DFT results

| crystal | symmetry | system | method | result |
|---|---|---|---|---|
| YZn₃ | Pnma | - | r2SCAN meta-GGA | mass density 6.55 g cm⁻³; formation energy with respect to competing phases -4 meV/atom; crystal binding energy relative to isolated atoms 2.54 eV atom⁻¹; electronic DOS g(EF) 0.42 per eV per atom |
| NbO₅W | C2/c | - | r²SCAN+U | atomic volume 12.2 Å3/atom |
| IrLa₂O₆ | P2₁/c | - | r2SCAN meta-GGA | bulk modulus B0 81 GPa |
| antiperovskite HNa₃Te | - | temperature: 300 | derived from AMSET without the carriers' screening of phonons (r²SCAN's bands fitted to HSE06's, with spin-orbit coupling), and from the phonons' Boltzmann equation (r²SCAN) | dimensionless figure of merit at 900 K, optimized over hole concentration, with the phonon thermal conductivity scaled from 300 K 1.23 |
| SiC (silicon carbide) | Pnnm | - | a calculation of effective masses (r²SCAN on HSE06's structure, without spin-orbit coupling) | magnitude of the exchange splitting of the valence band edge 0.00 eV |
| Hf4Si3AsTe4 | Pmm2 | - | r2SCAN meta-GGA | modulus of rigidity (G) 31 GPa; Young modulus 73 GPa |
| H₇N₈W₄ | R3m | - | r²SCAN, for the best-conducting or the mean polarisation | photon energy at which the interband ε2 reaches 1 for the best-conducting or the mean polarization 0.77 eV |
| PbGdFeTiO6 | Pc | - | r2SCAN meta-GGA | bulk modulus B0 182 GPa |